Computed values

| Formula | Symmetry | System | Method | Remark | Result |
|---|---|---|---|---|---|
| CsRbBr2F2 | Cmcm | - | DFT-PBEsol | - | shear modulus (Hill average) 7.78 GPa; Young's modulus (Hill average) 20.71 GPa; highest zone-centre vibration of the computed cell 288.1 cm⁻¹; energy of mixing from RbBrF and CsBrF in the I4/mmm structure 5.992 meV/atom; Poisson's ratio (Hill average) 0.330; longitudinal speed of sound in a polycrystal 2.743 km/s |
| Ga2AsSb (100) surface | Pmn2_1, #31 | 10.4-Å-thick slab | DFT-HSE06 | - | mean distance to the nearest neighbour 2.500 Å; distance between the film's outermost nuclei 9.139 Å; shortest distance between two atoms 2.425 Å |
| Zr3Sc2C4 (001) surface | C2/m, #12 | 14.1-Å-thick slab | DFT-HSE06 | - | work function 2.47 eV |
| Sn2GeSe6 | C2/m | sheet, 2 layers | rev-vdW-DF2 | - | ionization potential 5.97 eV |
| Sc3RhCo2 | P4/mmm | (101) surface, 5.9 Å film | DFT-r2SCAN | doubtful | density of states within about 0.2 eV of the Fermi level 0.486 states/eV per atom; spin polarisation near the Fermi level 28.84 % |
| ZnHg4Se2Te3 | Imm2, #44 | V_Te× center (site 1 of 3), 30 atoms per supercell, pure elements as reference | MACE-MPA-0 (machine-learned potential) | - | formation energy 1.75 eV |
| Zn3MgTe4 | - | (11-20)-cut slab, around 11 angstroms thick, outermost tellurium swapped out for oxygen | DFT-r2SCAN | - | ionization potential 5.42 eV |
| RuSrTeO6 | P312, #149 | - | DFT-PBEsol | - | net magnetic moment 0.22 μB per atom |